First-principles data

## W3CrB4 (100) surface in No. 44, 4.6 Å thick film
PBEsol results
surface energy: 4.04 J/m2

## YTlSSe (11-20) surface in No. 186, 6.0 Å thick film
PBEsol results
surface energy: 0.68 J/m2

## CdHg4SSe4 (010) surface in No. 44, 6.5 Å thick film
r2SCAN results
surface energy: 0.26 J/m2

## TiIn3 (100) surface in No. 139, 6.2 Å thick film
LDA results
remark: doubtful: it includes the strain energy of another functional's geometry
surface energy: 1.24 J/m2